Compound & Space group & System & Theory & Theoretical bandgap energy [eV] & observed \\
\hline
MgCd$_2$ZnS$_4$ & Cm & same cell size and shape as MgCd$_2$ZnSe$_4$ & HSE06@PBE & 2.20 & - \\
Pd & Fm-3m & -1% biaxial strain in the (001) plane & AM05 & 0.00 & unstrained Pd (Fm-3m): band gap 0 eV (a metal, no gap) \\
antiperovskite MgCNi$_3$ & - & external pressure of 6 GPa & LDA (VWN) & 0.00 & MgCNi3 (perovskite, Pm-3m) at ambient pressure: band gap 0 eV (a metal, no gap) \\
Sn$_2$GeSiO$_8$ & Pmmm & -0.8% [100] uniaxial strain & HSE06@PBE & 2.79 & - \\
HfW2CN2 & P3m1 & at 12 GPa & DFT-LDA & 0.00 & - \\
PZT 50/50 & I4/m & - & HSE06 hybrid DFT & 3.38 & - \\
InGa$_2$AlO$_6$ & R3 & - & DFT (PBEsol) & 2.64 & - \\
Cd2MgS3 & P3m1 & +1.2% biaxial strain in the (0001) plane & WC & 1.46 & - \\
Pd6GeSi2 & P-6 & -1.5% biaxial strain in the (0001) plane & PBE+D2 & 0.00 & - \\
SiGe & P$\bar{3}$m1 & +1.2% equibiaxial strain in (0001) & HSE06 hybrid DFT & 0.79 & Si0.5Ge0.5 (alloy, amorphous): optical gap 1.43 eV (film, hydrogenated a-Si,Ge:H, about 50 at.% Ge, magnetron sputtered, Tauc plot) \\
Ga$_4$P$_2$AsSb & Amm2 & +3% [100] uniaxial strain & HSE06 hybrid DFT & 0.93 & - \\
aluminum orthophosphate & I$\bar{4}$ & +2% equibiaxial strain in (001) & HSE06@PBE & 7.56 & unstrained AlPO4 (phase not stated): optical gap 8.1 eV \\
Tl3As5O9 & P31m & - & DFT (PBEsol) & 2.92 & - \\
rubidium bromide & Fm$\bar{3}$m & same cell size and shape as RbCl & DFT (PBE) & 4.75 & unstrained RbBr (rocksalt, Fm-3m): band gap 7.4 eV \\
MoTaS$_3$Se & P$\bar{6}$m2 & - & LDA (VWN) & 0.00 & - \\
t-tellurium & - & external pressure of 3 GPa & LDA (VWN) & 0.00 & Te (P3121) at ambient pressure: band gap 0.34 eV (300 K) \\